When chalcopyrite LiInTe2 is calculated with GGA-PBEsol, the elastic tensor component C33 is 38.34 GPa, the elastic tensor component C44 is 14.91 GPa, the Poisson's ratio from the Hill-averaged bulk and shear moduli is 0.325, the polycrystalline longitudinal sound velocity is 2.874 km/s, the transverse elastic wave velocity in the polycrystal is 1.463 km/s and the Debye temperature ΘD from the average sound velocity is 153.1 K.
When B2PSb (R3m) (under uniaxial strain of +3% in the [0001] direction) is calculated with r2SCAN+D4, the average electron effective mass is 0.31 m0.
When blue gold (AuIn2) is calculated with GGA-PBEsol (remark: without LO-TO splitting), the highest Γ-point phonon frequency is 120 cm^-1.
When TlBiS2 (R-3m) is calculated with GGA-PBE, the theoretical E_gap is 0.4 eV. Experimentally, it has a band gap of 0.4 eV.